Simulation summary

r²SCAN+rVV10 gives K3BiTe3 [P2_13] a Pugh's ratio B/G of 1.74, a vl of 2.33 km s⁻¹, a S-wave velocity VS of 1.33 km s⁻¹, a vm of 1.48 km s⁻¹, a Debye temperature of 130 K and a minimum lattice thermal conductivity of 0.24 W m-1 K-1.